Calculated properties

| Crystal | System | Theory | Remark | lg(k/s⁻¹) for the reaction starting from the adsorbed state, 250 °C |
|---|---|---|---|---|
| a-Si3N4 slab terminated by NH2 (4.3 nm⁻²) and NH (4.3 nm⁻²) | reaction Mo(CO)6 → MoC6O6(NH2)* (in which the surface's Si-N bond parts, with what it took from the surface in brackets) at a full inhibitor layer of trichloro(propyl)silane (bound by Si(nPr)Cl3 + H* → SiC3H7Cl2* + HCl; 2.6 per nm²), less one molecule per cell,, in-plane cell area 1.16 nm², pressure of the gas 10 Pa | transition-state theory on rev-vdW-DF2//r2SCAN+rVV10 | not checked against measurements; from a constrained structure, not a true saddle; its edge-sharing tetrahedra may be unusually reactive; one patch of a glass that a learned potential made; the slab has a lower form; with estimated vibrations | -7.9 |
| clean tungsten (110) surface | reaction HfCp(NMe2)3 → Hf(C5H5)(NMe2)2* + NMe2* (HfCp(NMe2)3 = (cyclopentadienyl)tris(dimethylamido)hafnium) at a full inhibitor layer of benzenethiol (bound by PhSH → C6H5* + S* + ½ H2; 2.0 per nm²), in-plane cell area 1.48 nm², pressure of the gas 10 Pa | transition-state theory on optB88-vdW//r2SCAN+rVV10 | not checked against measurements; the inhibitors move aside, over an unknown barrier; with estimated vibrations | -15.3 |
| a-SiO2 (4.1 OH/nm²) | reaction [C6H4N3]* + Mo(CO)6 → [C6H4N3]Mo(CO)5* + CO at a full inhibitor layer of benzotriazole (bound by benzotriazole + OH* → C6H4N3* + H2O; 2.1 per nm²), in-plane cell area 1.45 nm², pressure of the gas 10 Pa | transition-state theory on optB88-vdW//r2SCAN+rVV10 | not checked against measurements; an unconfirmed saddle; one patch of a glass that a learned potential made; the slab has a lower form; with estimated vibrations | -2.5 |
| a-Al2O3 (7.2 OH/nm²) | reaction O-H* + MoCp2H2 → O-MoH2(C5H5)* + CpH (MoCp2H2 = bis(cyclopentadienyl)dihydridomolybdenum) at a full inhibitor layer of aniline (bound by aniline + OH* → C6H6N* + H2O; 4.5 per nm²), less one molecule per cell,, in-plane cell area 1.11 nm², pressure of the gas 10 Pa | transition-state theory on optB88-vdW//r2SCAN+rVV10 | not checked against measurements; from a constrained structure, not a true saddle; one patch of a glass that a learned potential made; the slab has a lower form; with estimated vibrations | -45.0 |
| amorphous TiO2 with 4.1 OH per nm² | reaction butanal → butanal* (bound by its C and its O), 1.46 nm² cell, gas at 10 Pa | transition-state theory on ωB97M-V//r2SCAN+rVV10 | r2SCAN+rVV10 missed its lab check on sticking probabilities; one patch of a glass that a learned potential made; with estimated vibrations | 6.4 |
| a-HfO2 (6.7 OH/nm²) | reaction [C5H13O2Si]* + Ru(tmm)(CO)3 → [C5H13O2Si]Ru(tmm)(CO)2* + CO (Ru(tmm)(CO)3 = tricarbonyl(trimethylenemethane)ruthenium) at a full inhibitor layer of trimethoxy(propyl)silane (bound by Si(nPr)(OMe)3 + H* → SiC5H13O2* + CH4O; 2.5 per nm²), less one molecule per cell,, in-plane cell area 1.19 nm², pressure of the gas 10 Pa | transition-state theory on ωB97M-V//r2SCAN+rVV10 | not checked against measurements; an unconfirmed saddle; one patch of a glass that a learned potential made; with estimated vibrations | -3.4 |
| clean molybdenum (110) surface | reaction Mo(cht)(CO)3 → Mo(cht)(CO)3* (between the inhibitors; Mo(cht)(CO)3 = tricarbonyl(cycloheptatriene)molybdenum) at a full inhibitor layer of bis(dimethylamino)dimethylsilane (bound by SiMe2(NMe2)2 → SiC6H17N2* + ½ H2; 2.0 per nm²), in-plane cell area 1.54 nm², pressure of the gas 10 Pa | transition-state theory on optB88-vdW//r2SCAN+rVV10 | not checked against measurements; from a constrained structure, not a true saddle; the inhibitors move aside, over an unknown barrier; the top may be a constrained point on the way into the layer; with estimated vibrations | 1.5 |
| bare Ru(0001) | reaction AlCl3 → AlCl2* + Cl* at a full inhibitor layer of (dimethylamino)trimethylsilane (bound by SiMe3(NMe2) → SiC5H14N* + ½ H2; 1.9 per nm²), less one molecule per cell,, 1.57 nm² cell, gas at 10 Pa | transition-state theory on optB88-vdW//r2SCAN+rVV10 | not checked against measurements; an unconfirmed saddle; with estimated vibrations | 11.8 |